Calculated properties

ScWOs in Imma, (110) facet by r2SCAN meta-GGA → E_surf 2.69 J m-2